DFT results

crystal  symmetry  system  method  remark  ²⁵Mg Fermi contact term a_iso [MHz]  b(²⁵Mg) = (A∥ − a)/2 [MHz]
magnesia  Fm-3m  Co_Mg, charge +2, spin 1/2, about D3d symmetry, nucleus: Mg with 6 O at 2.07 to 2.13 Å, 2.99 Å from the atom with the most spin, mean of 12 alike  PBEsol on HSE06 geometries  a mean over unlike nuclei or directions; another electronic state than HSE06's; the isotropic part lacks core polarization  -0.37  -0.23